[LAK on r2SCAN geometries] a-InGaZnO4 at a low density of 5.53 g/cm³, H atom (neighbours Zn at 1.80 Å (which has 3 O), In at 1.87 Å (4 O); nearest O at 2.79 and 2.91 Å) at an O vacancy holding one H (charge 0; as H on metal; the missing O was bonded to 2 In and 1 Zn; nearest metals Zn at 1.9 Å, In at 2.2 Å, In at 2.2 Å, In at 3.2 Å and Zn at 3.2 Å) (remark: a learned potential made the glass; it may ionize in a larger cell; this form is never the stable one in HSE06): s-channel spin population in the atom's projector augmented-wave sphere = 0.010 electrons